Compound  Space group  System  Theory  Remark  ¹⁷O quadrupolar coupling constant C_Q [MHz]  ∫(ρ↑ − ρ↓) dV over the atom's Voronoi cell [electrons]
polar orthorhombic HfO2  Pca2_1, No. 29  zirconium-on-hafnium substitution, charge -1, spin 1/2, about C1 symmetry, nucleus: O with 3 Hf at 2.03 to 2.16 Å, 3.54 Å from the atom with the most spin  r2SCAN on HSE06 geometries  the electron may be partly the host's own  1.68  0.054
MgO  Fm-3m  N on O's site next to interstitial H, charge -1, spin 1/2, about Cs symmetry, nucleus: O with 1 H at 1.92 Å and 6 Mg at 2.04 to 2.25 Å, 1.92 Å from the atom with the most spin  r2SCAN on HSE06 geometries  this charge is never the stable one  -0.43  0.116
alpha-Al2O3  -  yttrium–carbon defect pair (Y_Al–C_O), charge +3, spin 1/2, about C1 symmetry, nucleus: O with 1 C at 1.41 Å, 2 Al at 1.91 to 2.11 Å and 1 Y at 2.39 Å, 1.41 Å from the atom with the most spin  r2SCAN on HSE06 geometries  -  -8.01  0.067
monoclinic ZrO2  P2_1/c, No. 14  tantalum–lanthanum defect pair (Ta_Zr–La_Zr), charge +1, spin 1/2, about C1 symmetry, nucleus: O with 1 Ta at 2.02 Å, 1 Zr at 2.08 Å, 1 O at 2.09 Å and 1 La at 2.40 Å, 2.09 Å from the atom with the most spin  r2SCAN on HSE06 geometries  a lower, rearranged state exists  -5.60  0.380
cubic Y2O3  Ia-3, No. 206  calcium–aluminum defect pair (Ca_Y–Al_Y), charge 0, spin 1/2, on the Y site with 6 O at a mean 2.28 Å and the Y site with 6 O at a mean 2.28 Å, about C1 symmetry, nucleus: O with 4 Y at 2.23 to 2.35 Å, 2.81 Å from the atom with the most spin  r2SCAN on HSE06 geometries  a lower, rearranged state exists  1.06  0.060
quartz-type GeO2  -  yttrium-on-germanium substitution, charge +2, spin 3/2, about C1 symmetry, nucleus: O with 2 Ge at 1.75 Å, 5.13 Å from the atom with the most spin  r2SCAN on HSE06 geometries  a lower, rearranged state exists; a state with opposed spins is lower; the ground state is unsure  -6.87  0.055
beta-Ga2O3  -  mercury-on-gallium substitution, charge 0, spin 1/2, on the Ga site with 6 O at a mean 2.00 Å, about C1 symmetry, nucleus: O with 2 Ga at 1.82 Å and 1 Hg at 2.10 Å, 2.1 Å from the atom with the most spin  r2SCAN on HSE06 geometries  -  8.02  0.135
wurtzite ZnO  P63mc  Ag on Zn's site next to Li on Zn's site, charge 0, spin 1, about Cs symmetry, nucleus: O with 3 Zn at 2.01 to 2.02 Å and 1 Ag at 2.10 Å, 2.1 Å from the atom with the most spin  r2SCAN on HSE06 geometries  -  -4.25  0.286
rutile SnO2  P4_2/mnm, No. 136  technetium-on-tin substitution, charge +1, spin 1, about C2h symmetry, nucleus: O with 1 Tc at 1.95 Å and 2 Sn at 2.14 Å, 1.95 Å from the atom with the most spin, mean of 2 alike  r2SCAN on HSE06 geometries  -  3.26  0.006
ZrHfO4  Pc, No. 7  yttrium–lanthanum defect pair (Y_Hf–La_Zr), polar orthorhombic phase, Hf and Zr in alternate (001) planes, charge -1, spin 1/2, about C1 symmetry, nucleus: O with 1 Hf at 2.06 Å, 1 O at 2.08 Å, 1 Zr at 2.13 Å and 1 La at 2.33 Å, with the most spin  r2SCAN on HSE06 geometries  this charge is never the stable one  -8.24  0.491